{"compound": "InTiF4 (indium titanium fluoride)", "space_group": "P-43m", "system": "point defect V_Ti×, 24-atom cell", "method": "GGA-PBEsol", "theoretical widest gap near the Fermi level [eV]": 0.975, "theoretical gap between filled and empty levels [eV]": 0.975}
{"compound": "PbBiSbO3S3", "space_group": "P1", "method": "r2SCAN meta-GGA", "remark": "doubtful", "mean electron mass [electron masses]": 0.68}
{"compound": "Ga3AsP2", "space_group": "Cmc21", "system": "(100) surface, 5.8 Å film", "method": "vdW-DF-cx", "remark": "doubtful: it includes the strain energy of another functional's geometry", "surface energy [J/m²]": 0.9}
{"compound": "Zr2GeSi3N8", "space_group": "Pm", "method": "GGA-PBEsol", "mean electronic relative permittivity": 5.863, "long-wavelength refractive index (mean over directions)": 2.421}